Calculations on the reaction CH3OH* → CH3* + OH* on Ru(0001) precovered with 1.9 chd per nm² (1.59 nm² cell, chd: 1,3-cyclohexadiene) with r2SCAN+rVV10//rev-vdW-DF2 (remark: the same calculation in rev-vdW-DF2 missed its lab check on clean surfaces' barriers; a structure isn't fully relaxed) yield an activation barrier from the adsorbed reactant of 1.41 eV, a reverse activation barrier from the separately adsorbed products of 2.51 eV and an energy of the transition state relative to the gas-phase reactant of 0.70 eV.
With RPBE//rev-vdW-DF2, we obtain for the loss of one H atom from adsorbed HCHO to the Ir(111) surface, leaving HCO* and H*, at a CH2CHCH2 precoverage of 2.9 per nm² (1.03 nm² cell) (remark: the saddle is mainly another motion than the bond's breaking) an activation barrier from the adsorbed reactant of 0.15 eV and a reverse activation barrier from the separately adsorbed products of 0.70 eV.
With r2SCAN+rVV10//rev-vdW-DF2, we obtain for H transfer to the surface (SiH2I2* → SiHI2* + H*) on the Si-terminated NbSi2(10-12) slab with a preadsorbed Cl layer of 9.1 atoms nm⁻² (1.53 nm² cell) (remark: the same calculation in rev-vdW-DF2 missed its lab check on clean surfaces' barriers; the surface itself rearranges; the layer rearranges into a lower form than its reference; it may split as it lands; the layer has a lower arrangement that the search missed; counts from the reactant's rearranged layer; the top may be too high, as its layer is in a higher form than the reactant's; the search may have missed a lower arrangement of the layer; may include a further rebuilding of the surface) an activation barrier from the adsorbed reactant of 2.08 eV.
Calculations on the surface reaction TiBr4(ad) → TiBr3(ad) + Br(ad) on the Si termination of C54-TiSi2(111) in the presence of 17.6 preadsorbed H atoms per nm² (1.36 nm² cell) with rev-vdW-DF2 (remark: this method missed its lab check on clean surfaces' barriers; the surface itself rearranges; an adsorbed state may be short-lived; the layer has a lower arrangement that the search missed; the search may have missed a lower arrangement of the layer; may include a further rebuilding of the surface) yield an activation barrier from the adsorbed reactant of 0.81 eV.
Calculations on the cleavage of PH2* into PH* and H* on the Al/Cu-terminated (101) surface of θ-phase CuAl2 with r2SCAN+rVV10//rev-vdW-DF2 (remark: the same calculation in rev-vdW-DF2 missed its lab check) yield an activation barrier from the adsorbed reactant of 0.67 eV.
Calculations on the reaction AlH3(N(CH3)3)* → AlH2(N(CH3)3)* + H* on Al/Ni-terminated NiAl(110) precovered with 1.2 iPr-amd per nm² (1.64 nm² cell, iPr-amd: N,N'-diisopropylacetamidinate) with r2SCAN+rVV10//rev-vdW-DF2 (remark: the same calculation in rev-vdW-DF2 missed its lab check on clean surfaces' barriers) yield an activation barrier from the adsorbed reactant of 0.13 eV and an energy of the transition state relative to the gas-phase reactant of -1.80 eV.
With RPBE//rev-vdW-DF2, we obtain for *PF2 → *PF + *F on the Al/Ru-terminated RuAl(110) facet an activation barrier from the adsorbed reactant of 0.35 eV.
Calculations on the reaction MoO2(acac)2* → MoO2(CH3C(O)CHC(CH2)O)(acac)* + H* on Mo(321) precovered with 5.4 CO per nm² (1.67 nm² cell, acac: acetylacetonate) with rev-vdW-DF2 (remark: this method missed its lab check on clean surfaces' barriers; the surface itself rearranges; the layer rearranges into a higher form than its reference, and a lower one may exist) yield an activation barrier from the adsorbed reactant of 0.93 eV and an energy of the transition state relative to the gas-phase reactant of -4.02 eV.
With optB88-vdW//rev-vdW-DF2, we obtain for the reaction Zr(CH3O)(MeCp)2* → Zr(CH3O)(MeCp)* + (MeCp)* on Si-terminated ZrSi2(021) (axes c < a < b) (remark: the same calculation in rev-vdW-DF2 missed its lab check; a much lower path may exist) an activation barrier from the adsorbed reactant of 1.13 eV.
With rev-vdW-DF2, we obtain for the reaction NiCp(NO)* → Ni(NO)* + (Cp)* on Si-terminated NiSi2(111) precovered with 2.6 N(CH3)2 per nm² (1.15 nm² cell) (remark: this method missed its lab check on clean surfaces' barriers) an activation barrier from the adsorbed reactant of 0.34 eV, an energy of the transition state relative to the gas-phase reactant of -0.89 eV and an energy of the transition state less that on the clean surface, both relative to the gas of 0.42 eV.
With RPBE//rev-vdW-DF2, we obtain for the reaction Rh(CH2CHCHCH2)(Cp)* → Rh(CH2CHCCH2)(Cp)* + H* on Rh(111) precovered with 1.9 (Cp) per nm² (1.57 nm² cell) (remark: an adsorbate's ring lies on the surface, and has nearly left its metal; an adsorbed state may be short-lived; DFT didn't follow the whole path; the reactant is unbound in this method, so this means little) an activation barrier from the adsorbed reactant of 1.22 eV.
With optB88-vdW//rev-vdW-DF2, we obtain for the reaction Ni(iPr-amd)2* → Ni(iPr-amd)* + iPr-amd* on Ni/Si-terminated NiSi(111) precovered with 3.9 Cl per nm² (1.54 nm² cell, iPr-amd: N,N'-diisopropylacetamidinate) (remark: the same calculation in rev-vdW-DF2 missed its lab check on clean surfaces' barriers; the surface itself rearranges; the layer rearranges into a higher form than its reference, and a lower one may exist; an adsorbed state may be short-lived; the saddle has no imaginary mode on a rigid slab; the search may have missed a lower arrangement of the layer) an activation barrier from the adsorbed reactant of 0.42 eV.
With optB88-vdW//rev-vdW-DF2, we obtain for AlCl3(ad) → AlCl2(ad) + Cl(ad) on Al/Co-terminated CoAl(110) precovered with CO at 6.6 × 10¹⁴ cm⁻² (0.91 nm² cell) (remark: the same calculation in rev-vdW-DF2 missed its lab check on clean surfaces' barriers; the layer rearranges into a higher form than its reference, and a lower one may exist; the saddle has no imaginary mode on a rigid slab) an activation barrier from the adsorbed reactant of 1.15 eV.
With optB88-vdW//rev-vdW-DF2, we obtain for the reaction Hf(CH3O)(MeCp)2(NH)* → Hf(CH3O)(MeCp)2N* + H* on Hf/N-terminated HfN(100) (remark: the same calculation in rev-vdW-DF2 missed its lab check) an activation barrier from the adsorbed reactant of 1.41 eV.
Calculations on the reaction cyclo[C(CH)CCCHCH]* → cyclo[CCCCHCH]* + CH* on Al-terminated D023-ZrAl3(110) with rev-vdW-DF2 (remark: this method missed its lab check) yield an activation barrier from the adsorbed reactant of 1.73 eV.
Calculations on the reaction Ta(HN(CH3)2)(N(CH3)2)3N* → Ta(N(CH3)2)3N* + HN(CH3)2* on N-terminated ε-TaN(10-11) with RPBE//rev-vdW-DF2 (remark: the top lies below the separated reactants or products) yield an activation barrier from the adsorbed reactant of -0.03 eV.